diamond cubic Si in Fd-3m, Sn on Si's site next to a vacancy of Si, charge -1, spin 1/2, about C2h symmetry, nucleus: Si with 3 Si at 2.34 to 2.40 Å and 1 Sn at 2.84 Å, with the most spin, mean of 4 alike
functional: PBEsol on HSE06 geometries
remark: sensitive to the k-mesh
Voronoi spin population of the atom: 0.116 electrons